Computed values

Compound, System, Theory, Remark, "Change in transition-state energy from the clean surface, with both energies relative to the gas [eV]"
elementary step MoOCl₄* → MoOCl₃* + Cl* on Cl-covered Mo(110) with 5.3 preadsorbed Cl atoms per nm², supercell area of 1.12 nm², optB88-vdW//rev-vdW-DF2, "the same calculation in rev-vdW-DF2 missed its lab check on clean surfaces' barriers; the layer rearranges into a higher form than its reference, and a lower one may exist; the clean surface's value is doubtful", 1.87
H abstraction from H₂O* to give OH* and H* on Ru(0001) bearing 1.3 PhEt per nm², "1.59 nm² cell, PhEt: ethylbenzene", rev-vdW-DF2, this method missed its lab check on clean surfaces' barriers; the clean surface's cell may differ in width, -0.15